DFT results

Compound & Case & Method & Remark & Result \\
\hline
TiN(111), with a full layer of O in the places of the next N, and H on one O in three & reaction O-H* + MoO2Cl2 → O-MoOCl2(OH)* at a full inhibitor layer of trimethoxy(propyl)silane (bound by Si(nPr)(OMe)3 + H* → SiC5H13O2* + CH4O; 1.8 per nm²), 1.62 nm² cell, gas at 10 Pa & transition-state theory on rev-vdW-DF2//r2SCAN+rVV10 & not checked against measurements; from a constrained structure, not a true saddle; the adsorbed precursor is ionized, so this holds only at about one per cell; with estimated vibrations & log10 of the rate constant of the reaction from the adsorbed state in s⁻¹ (400 °C) 11.7 \\
wurtzite CoO(0001) with 5.7 bridging OH per nm² (a model of native cobalt oxide) & reaction Ru(tmm)(CO)3 → Ru(tmm)(CO)2* + CO (Ru(tmm)(CO)3 = tricarbonyl(trimethylenemethane)ruthenium) at a full inhibitor layer of acetic acid (bound by AcOH + OH* → C2H3O2* + H2O; 5.7 per nm²), in-plane cell area 1.40 nm², pressure of the gas 10 Pa & transition-state theory on rev-vdW-DF2//r2SCAN+rVV10 & not checked against measurements; from a constrained structure, not a true saddle; this method nearly closes the oxide's gap; with estimated vibrations & log10 of the rate constant of the reaction from the adsorbed state in s⁻¹ (250 °C) -38.8 \\
W(110) (clean surface) & reaction [C6H13S]* + MoCl5 → Cl* + [C6H13S]MoCl4 at a full inhibitor layer of hexanethiol (bound by HexSH → C6H13S* + ½ H2; 6.1 per nm²), in-plane cell area 1.48 nm², pressure of the gas 10 Pa & transition-state theory on optB88-vdW//r2SCAN+rVV10 & not checked against measurements; each molecule is taken to wait as the bound ion; from a constrained structure, not a true saddle; the adsorbed precursor is ionized, so this holds only at about one per cell; the top may be a constrained point on the way into the layer; with estimated vibrations & log10 of the rate constant of the reaction from the adsorbed state in s⁻¹ (400 °C) -18.9 \\
a-HfO$_2$ with a surface OH coverage of 6.7 per nm² & reaction BuNH2 → C4H10N* + H* (by N-H scission; BuNH2 = butylamine), in-plane cell area 1.19 nm², pressure of the gas 10 Pa & transition-state theory on HSE06-D3(BJ)//r2SCAN+rVV10 & r2SCAN+rVV10 missed its lab check on sticking probabilities; a lower path may exist; one patch of a glass that a learned potential made; with estimated vibrations & log10 of the rate constant of the reaction from the adsorbed state in s⁻¹ (250 °C) 1.3 \\